We ran rev-vdW-DF2 on the reaction Mo(N(CH3)2)(NH2)* → Mo(N(CH3)2)* + NH2* on Mo/N-terminated β-Mo2N(001) and found that its Mo–N distance in the transition state, breaking bond is 2.89 angstrom, its imaginary frequency of the transition state (magnitude, rigid slab) is 118 cm⁻¹, its net atomic Bader charges summed over the adsorbate in the transition state is -0.64 e and its ZPE(TS) − ZPE(reactant state) is -0.03 eV.